With BEEF-vdW, we obtain for Mn [Im-3m] a density of electronic states g(E) within roughly 0.4 eV on either side of the Fermi level of 2.204 states/eV per atom. With PBEsol+D3, we obtain for AlGaSnBi₂ [No. 129] (periodic 1/1 multilayer) a density of electronic states g(E) within roughly 0.4 eV on either side of the Fermi level of 0.520 states/eV per atom.